Calculated properties

## KScC₂O₆ (R3̄, rhombohedral)
DFT-HSE06 results
electron effective mass: 1.09 mₑ

## YIn₃AlN₅ (R3m, rhombohedral)
DFT-PBEsol results
electron effective mass: 0.09 mₑ